{"formula": "magnesium monoxide", "case": "Cl on the O site (Cl_O), charge +1", "xc": "HSE06", "on-site force constant of Cl (in any direction) [eV/Å²]": 14.6}
{"formula": "biaxially strained Cl-covered Si(001)-(2×1), ε = −3.0%", "case": "reaction Sn (second layer) + Si (top layer) → Sn (top layer) + Si (second layer) (direct exchange between the top two layers; the two bonded atoms swap places directly, with no adatom or vacancy to help), 2.22 nm² cell", "xc": "transition-state theory on rev-vdW-DF2//r²SCAN+rVV10", "remark": "not checked against measurements", "log10 of the rate constant of crossing the barrier in s⁻¹ (400 °C)": -2.3, "log10 of the rate constant of crossing the barrier in s⁻¹ (600 °C)": 1.3, "log10 of the rate constant of crossing the barrier in s⁻¹ (800 °C)": 3.6, "log10 of the rate constant of crossing the barrier in s⁻¹ (1000 °C)": 5.2}
{"formula": "HfO₂ on InGaZnO₄ (both amorphous)", "case": "O atom (bonded to 3 Hf at 2.10 to 2.14 Å; 5.7 Å into the amorphous HfO2 from the interface) in a stack", "xc": "r²SCAN ΔSCF on HSE06 geometries", "remark": "atoms' shifts narrowly missed their lab check; one small model of the interface; the band offset between the layers probably has the wrong sign", "core-level O 1s binding-energy shift (relative to the mean line inside the amorphous InGaZnO4) [eV]": -0.71}
{"formula": "an isolated pair of neutral Ta and Os atoms", "case": "lowest electronic state found, relative to the separate atoms", "xc": "scalar-relativistic PBE0", "remark": "not checked against measurements; lacks spin-orbit coupling, which matters here", "interaction energy (1.1 Å apart) [eV]": 159.0, "interaction energy (1.2 Å apart) [eV]": 93.51, "interaction energy (1.3 Å apart) [eV]": 53.53, "interaction energy (1.4 Å apart) [eV]": 29.02, "interaction energy (1.5 Å apart) [eV]": 14.08, "interaction energy (1.6 Å apart) [eV]": 5.102}
{"formula": "clean Mo(110) surface", "case": "tricarbonyl(cycloheptatriene)molybdenum adsorbed on a full inhibitor layer of trimethoxy(propyl)silane (bound by Si(nPr)(OMe)3 → SiC5H13O2* + CH2O* + ½ H2; 2.0 per nm²), 1.54 nm² cell", "xc": "r²SCAN+rVV10", "remark": "it binds more strongly between the inhibitors", "shortest distance from the molecule's H to an inhibitor's H [Å]": 2.08, "height of the precursor's Mo above the undisturbed layer's top heavy atom [Å]": 1.6, "net Bader charge of the adsorbed molecule [e]": -0.03}
{"formula": "3-hexyne adsorbed on bare W(110)", "case": "coverage 0.88 per nm², intact", "xc": "r²SCAN+rVV10", "shortest bond from adsorbate C to surface W [Å]": 2.14, "largest change in C-C bond length on adsorption [Å]": 0.214, "largest change in C-H bond length on adsorption [Å]": 0.024}
{"formula": "low-density a-InGaZnO₄ (ρ = 5.24 g/cm³)", "case": "O atom (bonded to 1 Ga and 3 Zn; 2.78 Å from the defect) at an O vacancy (charge 0; the missing O was bonded to 1 Ga and 2 Zn; nearest metals Ga at 1.6 Å, Zn at 1.7 Å, Zn at 2.1 Å, Zn at 2.9 Å and Ga at 3.0 Å)", "xc": "r2SCAN", "remark": "not checked against measurements; a learned potential made the glass; includes a lasting rearrangement of the glass; with the core hole its sign may differ", "initial-state O 1s binding-energy shift (relative to its element's mean in the defect-free film) [eV]": 0.60, "initial-state O 1s binding-energy shift (relative to the same atom without the defect) [eV]": 0.27}
{"formula": "amorphous Al2O3 with 7.2 OH per nm²", "case": "reaction O-H* + MoO2Cl2 → O-MoO2Cl* + HCl at a full inhibitor layer of HCOOH (bound by HCOOH + OH* → CHO2* + H2O; 4.5 per nm²), 1.11 nm² cell, gas at 10 Pa", "xc": "transition-state theory on ωB97M-V//r²SCAN+rVV10", "remark": "not checked against measurements; an unconfirmed saddle; one patch of a glass that a learned potential made; the slab has a lower form; with estimated vibrations", "log10 of the net rate per site in s⁻¹, ignoring competing reactions (250 °C)": -7.2, "log10 of the net rate per site in s⁻¹, ignoring competing reactions (400 °C)": -5.8, "log10 of the net rate per site in s⁻¹, ignoring competing reactions (550 °C)": -4.9}
{"formula": "wurtzite-structure GaN containing 8.33 at.% magnesium and 8.33 at.% zirconium relative to total cations", "case": "stress-free, one quasi-random Ga40Mg4Zr4N48 cell, single domain", "xc": "r2SCAN", "remark": "not checked against measurements", "elastic constant C11 [GPa]": 318, "elastic constant C12 [GPa]": 131, "elastic constant C13 [GPa]": 103, "elastic constant C33 [GPa]": 319, "elastic constant C44 [GPa]": 85}
{"formula": "In-Zn-O in the amorphous phase (In:Zn at. ratio 1:1)", "case": "In atom (neighbours O at 2.08, 2.15, 2.16 and 2.19 Å; H at 1.85 Å; nearest metal Zn at 2.97 Å; 1.85 Å from the defect) at an O vacancy holding two H (charge +2; as one H on metal and a hydroxyl; the missing O was bonded to 2 In and 1 Zn; nearest metals Zn at 1.9 Å, In at 2.0 Å, In at 2.3 Å, In at 3.2 Å and In at 3.4 Å)", "xc": "LAK ΔSCF on r²SCAN geometries", "remark": "not checked against measurements; a learned potential made the glass; without the cell's charged background, about 0.2 eV higher per unit of positive charge", "core-level In 3d binding-energy shift (relative to its element's mean in the defect-free film) [eV]": 0.47}
{"formula": "bare TiN(100) versus amorphous HfO2 with 6.7 OH per nm²", "case": "initial uptake of MoO2Cl2 with no inhibitor, precursor at 10 Pa", "xc": "transition-state theory on optB88-vdW//r²SCAN+rVV10 (no better than guessing on published processes)", "remark": "r2SCAN+rVV10 missed its lab check on sticking probabilities; first steps on ideal surfaces, not a film's selectivity; one patch of a glass that a learned potential made; this approach missed its lab check on selectivity; uptake on TiN(100) may be too high", "log10 of the uptake rate on TiN(100) over that on HfO2 (250 °C)": 0.0, "log10 of the uptake rate on TiN(100) over that on HfO2 (400 °C)": 0.0, "log10 of the uptake rate on TiN(100) over that on HfO2 (550 °C)": 0.1}
{"formula": "tBuCOOH adsorbed on bare RuO2(110)", "case": "coverage 0.85 per nm², intact", "xc": "r²SCAN+rVV10", "remark": "this method missed its lab check; the slab's magnetism is unchecked; the slab's magnetism is probably much exaggerated; at best metastable, as a reacted form is lower in r2SCAN+rVV10", "adsorption energy (negative if bound) [eV]": -1.01}
{"formula": "splitting of cyclo[C(CH)CCHCHCH] into cyclo[C(CH)CCCHCH] and atomic hydrogen on silicon-terminated IrSi(011) (all species adsorbed, axes b < a < c)", "xc": "optB88-vdW//rev-vdW-DF2", "remark": "not checked against measurements", "reaction energy (each species adsorbed separately) [eV]": 0.17}
{"formula": "hcp Ru(0001) / one sheet of graphene / fcc Rh(111) junction", "case": "listed from the bottom up, matched at 13:16:13 surface cells, strained by up to 0.8%, each crystal's close-packed rows turned from the last one's by 14° then 14°, taking the sheet's zigzag rows", "xc": "r²SCAN+rVV10", "remark": "an idealized interface; a layer is distorted or partly rebuilt", "net Bader charge per area of the lower Ru [e/nm²]": 1.6, "net Bader charge per area of the graphene [e/nm²]": -2.5, "net Bader charge per area of the upper Rh [e/nm²]": 0.9}
{"formula": "isolated neutral Sc–In atom pair", "case": "lowest electronic state found, head-on collision, by centre-of-mass energy", "xc": "scalar-relativistic CCSD(T)", "remark": "not checked against measurements", "distance of closest approach (at 3000 eV) [Å]": 0.4133}
{"formula": "wurtzite Al0.67Sc0.33N with B on 8.33% of the cation sites", "case": "(0001) film at +3% biaxial strain, one quasi-random Al28Sc16B4N48 cell", "xc": "LDA", "remark": "the same calculation in r2SCAN+rVV10 missed its lab check; functionals disagree widely", "electromechanical coupling kt² [%]": 44.7}
{"formula": "pre-reaction complex for the gas-phase reaction MoOF₄ + SiF(OH)(OSiH₃)₂ → MoO(OSiF(OSiH₃)₂)F₃ + HF", "case": "singlet; second reactant: a molecular model of a silanol beside a fluoride; surface modeled: silica", "xc": "ωB97M-V//ωB97X-D3(BJ)", "remark": "not checked against measurements", "enthalpy at 298 K relative to the separated reactants [kJ/mol]": -71.7}
{"formula": "nitrided SiO₂ on Si(001)", "case": "Si dangling bond (backed by three Si, a model of the Pb1 centre) near the interface, 0.6 Å into the Si from interface 2", "xc": "TASK", "remark": "one site in one model; one charge is only metastable; the same calculation in HSE06 failed its lab check", "transition level above valence band of Si (+1/0) [eV]": -0.48}
{"formula": "silicon (100)-(2×1) with a single hydrogen on each dimer atom", "case": "etch step F2(g) → F (on a further Si) + F (on a further Si), with the surface's Si-Si parted (the first reaction of F2 near the Si-Si dimer bond of (*O)2(*SiH)SiH; O inserted in two of its back bonds), 1.18 nm² cell", "xc": "rev-vdW-DF2//r²SCAN+rVV10", "remark": "not checked against measurements", "reaction energy (from the separated reactants to the product) [eV]": -6.68}
{"formula": "clean NiSi(010) (Pnma setting, b the shortest axis)", "case": "surface Si atom (bonded to 4 Ni and Si, and to N of the adsorbate; 0.2 Å above the adsorbate-free surface's top heavy atom; one of 2 alike) beside reacted N2H4 (split into 2 × NH2 (on Si)), coverage 0.89 per nm²", "xc": "PBEsol ΔSCF on r²SCAN+rVV10 geometries", "remark": "its lab check passed, but had no case like this; the thin slab distorts; the surface is metastable, as it has a lower form; other products may be lower", "core-level Si 2p3/2 binding energy (from the Fermi level, calibrated to one measured line) [eV]": 99.74, "core-level Si 2p3/2 binding-energy shift (relative to the substrate's own line) [eV]": -0.02}
{"formula": "Ge DB backed by three Ge atoms near the Ge(001)/HfO₂ interface", "case": "0.4 Å into the Ge from interface 1, the upper (001) face of Ge against HfO2", "xc": "HSE06", "remark": "one site in one model; a nearby site is lower; a lower state of another sort isn't counted; this method failed its lab check on Si and SiC", "effective correlation energy U (charge 0) [eV]": 0.34}
{"formula": "gaseous acetylene (C2H2)", "case": "C atom (bonded to H and C; one of 2 alike), isolated molecule", "xc": "RPBE ΔSCF on r²SCAN+rVV10 geometries", "core-level C 1s binding energy (from the vacuum level, calibrated to one measured line) [eV]": 291.30, "core-level C 1s binding-energy shift (relative to C bonded to 4 H in gaseous CH4) [eV]": 0.46}
{"formula": "wurtzite Al₀.₇₅Sc₀.₂₅N with zirconium substituted on 6.25% of cation sites and a compensating cation-vacancy concentration of 2.08% of cation sites", "case": "(0001) film at -2% biaxial strain, one quasi-random Al32Sc12Zr3N48 cell, single domain", "xc": "LDA", "remark": "not checked against measurements", "elastic constant C11 [GPa]": 313, "elastic constant C12 [GPa]": 174, "elastic constant C13 [GPa]": 137, "elastic constant C33 [GPa]": 229, "elastic constant C44 [GPa]": 89}
{"formula": "hafnium(IV) oxide", "case": "O primary knock-on atom (PKA), monoclinic baddeleyite structure, axes a < b < c, β = 99°, bonded to 4 Hf, 192-atom cell at 0 K, kicked about 3° off [010], 48° from pointing at a bonded neighbour, on a line that passes 0.4 Å from the O atom 2.7 Å ahead", "xc": "r²SCAN molecular dynamics", "remark": "this method missed its lab check in oxides; may be off, as a trajectory didn't conserve energy well", "threshold displacement energy (for any lasting damage) [eV]": 23.7, "threshold displacement energy (for a Frenkel pair, not necessarily of the struck atom) [eV]": 23.7}
{"formula": "carborundum", "sg": "P6₃mc, no. 186", "case": "arsenic on the silicon sublattice at the Si core of a basal 30° Shockley partial, 4H polytype, Burgers vector 1/3⟨1-100⟩, line along ⟨11-20⟩, glide plane (0001), core structure: glide set, with its core atoms paired along the line, one defect per 12.3 Å of line", "xc": "dielectric-dependent r²SCAN hybrid on r²SCAN geometries", "remark": "the same calculation in r2SCAN missed its lab check in Si", "binding energy to the dislocation (positive if they attract, charge +1) [eV]": 0.82}
{"formula": "α-cristobalite SiO2(101) with 4.9 single silanols per nm²", "case": "surface O atom (bonded to 2 Si; 1.9 Å below the surface's top heavy atom; one of 12 alike)", "xc": "HSE06 ΔSCF on r²SCAN+rVV10 geometries", "remark": "its lab check passed, but had no case like this", "core-level O 1s binding energy (from the vacuum level, calibrated to one measured line) [eV]": 538.02, "core-level O 1s binding-energy shift (relative to the substrate's own line) [eV]": 0.07}
{"formula": "MoO(NH₃)Cl₄ on β-Mo₂N(001) with both Mo and N atoms in the terminating layer", "xc": "r²SCAN+rVV10//rev-vdW-DF2", "remark": "the same calculation in rev-vdW-DF2 missed its lab check", "formation energy (against Mo(s), HCl(g), NH3(g), H2O(g) and H2(g)) [eV]": -7.48}
{"formula": "gas-phase dissociative ionization e⁻ + InMe3(py) → InMe3 + pyridine⁺ + 2 e⁻", "case": "py: pyridine", "xc": "ωB97M-V//ωB97X-D3(BJ)", "remark": "not checked against measurements", "thermochemical threshold energy at 0 K [eV]": 9.85}
{"formula": "Si dangling bond (backed by two Ge and one O) with added S near the interface of HfO2/SiO2 on Si0.75Ge0.25(001) strained to Si", "case": "0.4 Å into the Si0.75Ge0.25 from interface 4, the lower (001) face of Si0.75Ge0.25 against SiO2", "xc": "HSE06", "remark": "one site in one model", "net spin moment (charge state -1) [μB]": 0.00, "length of the S atom's shortest bond, to Si (charge state -1) [Å]": 2.029, "intrinsic atomic orbital (IAO) charge of the S atom (charge state -1) [e]": -0.66}
{"formula": "CaF2-type nickel disilicide", "case": "S on the Si site (S_Si)", "xc": "r2SCAN", "remark": "not checked against measurements", "relaxation volume [Å³]": 4.2, "slope of the formation energy with tensile biaxial strain in the (001) plane [meV/%]": -26, "slope of the formation energy with tensile strain under uniaxial stress along [100] [meV/%]": -8}
{"formula": "La-substituted ZrO₂ in the monoclinic P21/c structure (6.25% of cation sites, filled layer by layer in adjacent planes normal to the polar phase's c axis) with charge-balancing vacancies on 1.56% of the O sublattice", "case": "stress-free, Zr30La2O63 cell", "xc": "r²SCAN+rVV10", "monoclinic angle [degrees]": 99.2, "volume per cation site [Å³]": 35.64}
{"formula": "the aqueous cleavage of the Si-Si bond of SiH(OH)-SiH2 in the ring SiH(OH)(SiH2)3 (a cluster model of amorphous silicon) by OH⁻", "case": "3 further explicit waters, etchant at 1 mol/L, associative path", "xc": "PBE0-D3(BJ)/SMD//B3LYP-D4", "remark": "this method missed its lab check", "Gibbs energy of the product complex relative to the separated reactants (25 °C) [kJ/mol]": -131.3}